Simulation summary

Within PBEsol, triclinic Ge3SSeTe (P1) is found to have a calculated widest gap near the Fermi level of 0.220 eV and a calculated gap between filled and empty levels of 0.220 eV. BH3S (Pmc21) was studied in LDA, where its calculated widest gap near the Fermi level equals 4.077 eV and its calculated gap between filled and empty levels equals 4.077 eV. kesterite-type Cu2ZnSnS4 was studied in optB88-vdW (remark: doubtful), where its calculated widest gap near the Fermi level equals 0.405 eV. Within HSE06, trigonal SrZrTeO6 (P312) is found to have a calculated widest gap near the Fermi level of 4.520 eV and a calculated gap between filled and empty levels of 4.520 eV.